Simulation summary

WLiAgO4 (I-4, no. 82)
functional: DFT-PBEsol
electron effective mass: 0.69 electron masses

Sc2GeO5 (C2/c)
functional: DFT-PBEsol
electron effective mass: 0.82 electron masses

tetragonal BiOI (P4/nmm, no. 129)
functional: HSE06+D3(BJ)
electron effective mass: 0.29 electron masses

ordered NbReS3.5Te0.5 (Pm, no. 6), +0.5% uniaxial strain along [010]
functional: r2SCAN+D3(BJ)
remark: doubtful: two programs disagree under rVV10
electron effective mass: 1.47 electron masses

ordered AcLu2O4I0.5Br0.5 (I4/mmm, no. 139)
functional: DFT-PBEsol
electron effective mass: 0.30 electron masses

AsSeI (P-1), on the lattice of AsSI
functional: rVV10
electron effective mass: 0.30 electron masses

ordered CuIn0.5Ga0.5S2 (I-42m, no. 121), at 3 GPa
functional: DFT (r2SCAN)
electron effective mass: 0.14 electron masses

Pb2TiCaO6 (P4mm, no. 99)
functional: DFT (r2SCAN)
electron effective mass: 0.38 electron masses

B2PAs (R3m, no. 160), +2.4% biaxial strain in the (10-10) plane
functional: GFN1-xTB (tight binding)
electron effective mass: 0.43 electron masses

M'-type TaLuO4
functional: mBJ
electron effective mass: 2.59 electron masses

ZnO (P3m1, no. 156), +3.6% biaxial strain in the (0001) plane, other dimensions held
functional: TASK
electron effective mass: 0.24 electron masses
lab value: unstrained ZnO (P63mc): electron mass 0.26 m_e

C3H9ClSi (P21/m), at 8 GPa
functional: TM
electron effective mass: 1.12 electron masses

CuBaPSe4 (I-4, no. 82)
functional: DFT (r2SCAN)
electron effective mass: 1.49 electron masses

C2H12B2N2 (P21/c, no. 14)
functional: hybrid DFT (HSE06)
remark: doubtful
electron effective mass: 1.23 electron masses

Co4YNaO8 (F-43m, no. 216), -3% biaxial strain in the (001) plane, other dimensions held
functional: DFT (r2SCAN)
remark: doubtful
electron effective mass: 1.02 electron masses

BaKP (F-43m, no. 216), -2.4% biaxial strain in the (110) plane
functional: DFT (r2SCAN)
remark: doubtful
electron effective mass: 0.28 electron masses

InLuSe2 (R-3m, no. 166)
functional: DFT-PBEsol
electron effective mass: 0.56 electron masses

LaCN2Cl (P21/m, no. 11), -3.6% biaxial strain in the (001) plane, other dimensions held
functional: DFT-PBEsol
electron effective mass: 1.24 electron masses

InCuMg2S4 (I-42m, no. 121)
functional: DFT (r2SCAN)
electron effective mass: 0.23 electron masses

Na3ClI2 (Imm2, no. 44)
functional: DFT (LDA)
electron effective mass: 0.36 electron masses

PbHgS2 (P-4m2, no. 115)
functional: DFT (r2SCAN)
electron effective mass: 0.28 electron masses

C6H22Br4N2Sn (P-1, no. 2)
functional: r2SCAN+D3(BJ)
electron effective mass: 0.97 electron masses

C2H8FN4O4P (Cc, no. 9), -1.5% uniaxial strain along [001]
functional: HSE06+D3
electron effective mass: 3.14 electron masses

GaCa2AgTe4 (I-42m, no. 121)
functional: DFT (r2SCAN)
electron effective mass: 0.22 electron masses

CdI2, 2D sheet
functional: DFT-PBEsol
electron effective mass: 0.45 electron masses

ScGaBr6 (Fm-3m), on the lattice of YGaBr6
functional: DFT (r2SCAN)
electron effective mass: 0.23 electron masses

As2S2Se (R3m, no. 160)
functional: rev-vdW-DF2
remark: doubtful
electron effective mass: 0.19 electron masses

BN (P-6m2, no. 187)
functional: DFT (LDA)
remark: doubtful: the k-points may have missed a band edge, or a crossing of bands
electron effective mass: 0.85 electron masses

ordered Na0.8K0.2I (R-3m, no. 166)
functional: DFT (r2SCAN)
electron effective mass: 0.30 electron masses

YBr3 (P63/m, no. 176), on the lattice of CeBr3
functional: DFT (LDA)
electron effective mass: 1.32 electron masses

CdRb2CsF5 (Immm, no. 71)
functional: DFT-PBEsol
electron effective mass: 0.49 electron masses

Sn5SSe3Te (I4mm)
functional: LAK
remark: doubtful: the gap is so narrow that the bands may be inverted
electron effective mass: 0.18 electron masses